First-principles data

1. a (110) superlattice of perovskite SrTiO3 and BaTiO3, 3 and 1 cation planes in turn, stress-free, space group Pm: r2SCAN+rVV10 (remark: not checked against measurements) average Sr–ligand bond length 2.760 Å, minimum Sr bond distance d_min 2.703 Å, effective coordination number (ECN) of strontium 11.9, largest deviation of Sr from its ideal lattice site 0.08 Å, average Ba–ligand bond length 2.803 Å, minimum Ba bond distance d_min 2.740 Å
2. Ruddlesden-Popper Sr4Ti3O10, (001) film at +0.5% biaxial strain, space group I4/mmm: r2SCAN+rVV10 (remark: not checked against measurements) average Sr–ligand bond length 2.710 Å, minimum Sr bond distance d_min 2.470 Å, effective coordination number (ECN) of strontium 10.3, largest deviation of Sr from its ideal lattice site 0.02 Å, average Ti–ligand bond length 1.955 Å, minimum Ti bond distance d_min 1.939 Å
3. (La, Sc) co-substituted perovskite SrTiO3 (1 La on Sr sites and 1 Sc on Ti sites per 8 formula units), one quasi-random cell, stress-free, space group R3: r2SCAN+rVV10 (remark: not checked against measurements) average Sr–ligand bond length 2.731 Å, minimum Sr bond distance d_min 2.541 Å, effective coordination number (ECN) of strontium 10.8, largest deviation of Sr from its ideal lattice site 0.08 Å, average La–ligand bond length 2.660 Å, minimum La bond distance d_min 2.529 Å
4. Ca-doped SrTiO3 perovskite (4 Ca replacing Sr per 8 f.u.), one quasi-random cell, stress-free, space group Pmm2: r2SCAN+rVV10 (remark: not checked against measurements) average Sr–ligand bond length 2.678 Å, minimum Sr bond distance d_min 2.455 Å, effective coordination number (ECN) of strontium 10.3, largest deviation of Sr from its ideal lattice site 0.17 Å, average Ca–ligand bond length 2.508 Å, minimum Ca bond distance d_min 2.375 Å
5. (La, Al) co-substituted perovskite SrTiO3 (4 La on Sr sites and 4 Al on Ti sites per 8 formula units), one quasi-random cell, stress-free, space group Cc: r2SCAN+rVV10 (remark: not checked against measurements) average Sr–ligand bond length 2.705 Å, minimum Sr bond distance d_min 2.574 Å, effective coordination number (ECN) of strontium 11.2, largest deviation of Sr from its ideal lattice site 0.09 Å, average La–ligand bond length 2.648 Å, minimum La bond distance d_min 2.508 Å
6. (001) superlattice composed of the perovskites SrTiO3 and SrSnO3, space group P1, fully relaxed cell, 1/1 cation-plane repeat: r2SCAN+rVV10 (remark: not checked against measurements; its symmetry isn't settled) average Sr–ligand bond length 2.725 Å, minimum Sr bond distance d_min 2.514 Å, effective coordination number (ECN) of strontium 10.2, largest deviation of Sr from its ideal lattice site 0.12 Å, average Ti–ligand bond length 1.955 Å, minimum Ti bond distance d_min 1.907 Å
7. (110) superlattice composed of the perovskites SrTiO3 and LaAlO3, 3 and 1 cation planes in turn, stress-free, space group Pmma: r2SCAN+rVV10 (remark: not checked against measurements) average Sr–ligand bond length 2.727 Å, minimum Sr bond distance d_min 2.579 Å, effective coordination number (ECN) of strontium 11.5, largest deviation of Sr from its ideal lattice site 0.05 Å, average La–ligand bond length 2.671 Å, minimum La bond distance d_min 2.489 Å
8. RP-structured Sr5Ti4O13, (001) film clamped to the lattice of SrVO3, space group Ccce: r2SCAN+rVV10 (remark: not checked against measurements) average Sr–ligand bond length 2.680 Å, minimum Sr bond distance d_min 2.492 Å, effective coordination number (ECN) of strontium 10.3, largest deviation of Sr from its ideal lattice site 0.04 Å, average Ti–ligand bond length 1.937 Å, minimum Ti bond distance d_min 1.912 Å